Calculated properties

According to CCSD(T)//ωB97X-D3(BJ), the gas-phase dissociation Si(CH2tBu)Cl3 → Si(CH2tBu)Cl2 + Cl (remark: not checked against measurements) has a bond strength (BDE, 0 K) of 4.75 eV.
According to r2SCAN-D4//ωB97X-D3(BJ), the gas-phase dissociation RhCp(NCMe) → Rh(NCMe) + Cp (NCMe: acetonitrile) (remark: not checked against measurements) has a bond strength (BDE, 0 K) of 3.67 eV.
According to CCSD(T)//ωB97X-D3(BJ), the gas-phase dissociation Se(NH2)(OtBu) → Se(NH2) + OtBu (remark: not checked against measurements) has a bond strength (BDE, 0 K) of 2.40 eV.
At the PBE0-D3(BJ)//ωB97X-D3(BJ) level, the gas-phase dissociation Hf(NMe2)3(OAc) → Hf(NMe2)2(OAc) + NMe2 (remark: not checked against measurements) shows a bond strength (BDE, 0 K) of 4.02 eV.
According to CCSD(T)//ωB97X-D3(BJ), the loss of NiPr2 from MgH(NiPr2) to give MgH in the gas phase (remark: not checked against measurements) has a bond strength (BDE, 0 K) of 3.22 eV.
According to CCSD(T)//ωB97X-D3(BJ), the gas-phase dissociation AcOnBu → CH3C(O)OCH2 + nPr (parent molecule: butyl acetate) (remark: not checked against measurements; a structure keeps a stray imaginary mode) has a bond strength (BDE, 0 K) of 3.79 eV.